| Compound | Space group | Case | Functional | Remark | Highest phonon wavenumber at q = 0 (without LO–TO splitting) [cm^-1] |
|---|---|---|---|---|---|
| SrCaAu2Zn | Imm2 | -1% uniaxial strain along [001] | DFT-HSE06 | without LO-TO splitting | 159 |
| CuBO2 | C2/m | - | MACE-MPA-0 (machine-learned potential) | without LO-TO splitting | 1027 |
| ZrSn<sub>2</sub>Se<sub>6</sub> | C2/m | - | r2SCAN+D3(BJ) | without LO-TO splitting | 253 |
| HfSeH<sub>2</sub> | R3m | biaxially strained by -0.75% in the (0001) plane | rev-vdW-DF2 | without LO-TO splitting | 1450 |
| chlorine monofluoride | P2<sub>1</sub>/c | at a pressure of 6 GPa | rVV10 | without LO-TO splitting | 612 |
| MnCo<sub>4</sub>Al<sub>2</sub>In | Pmmm | - | DFT-PBEsol | without LO-TO splitting | 347 |
| RhIn2 | Cmc21 | +1.5% uniaxial strain along [001] | DFT-r2SCAN | without LO-TO splitting | 222 |
| NaLi<sub>4</sub>NBr<sub>2</sub> | R-3m | - | MACE-MPA-0 (machine-learned potential) | without LO-TO splitting | 668 |